Simulation summary

| Crystal | Method | Interface energy [J/m²] |
|---|---|---|
| ZrB<sub>2</sub>/CdSe(000-1) interface | r2SCAN meta-GGA | 0.604 |
| NiGe on InGaP2(110) | r2SCAN meta-GGA | 1.05 |
| WGe<sub>2</sub>/Cd<sub>2</sub>SeTe(001) interface | r2SCAN meta-GGA | 1.37 |
| CoSi<sub>2</sub>/CdSe(10-10) interface | r2SCAN meta-GGA | 1.71 |
| Ca<sub>5</sub>Ge<sub>3</sub>/Ge(001) interface | r2SCAN meta-GGA | 0.130 |
| Cd/Si(111) interface | r2SCAN meta-GGA | 0.781 |
| TiSi<sub>2</sub>/InAlAs<sub>2</sub>(110) interface | r2SCAN meta-GGA | 1.41 |
| CoSi on AlGaSb2(001) | r2SCAN meta-GGA | 1.25 |
| GdSi on InP(110) | r2SCAN meta-GGA | -0.410 |
| TiGe<sub>2</sub>/Si(001) interface | r2SCAN meta-GGA | 1.01 |
| Be/AlGaAs<sub>2</sub>(001) interface | r2SCAN meta-GGA | 1.61 |
| Li on Ge(001) | r2SCAN meta-GGA | -1.17 |
| CoSi<sub>2</sub>/AlAs(001) interface | r2SCAN meta-GGA | 1.64 |
| Ru<sub>2</sub>Si/SiGe(110) interface | r2SCAN meta-GGA | -0.00783 |
| ZrN/SiGe(001) interface | r2SCAN meta-GGA | 1.59 |
| NiSi<sub>2</sub>/Si(110) interface, with Al segregated at the interface | r2SCAN meta-GGA | 0.610 |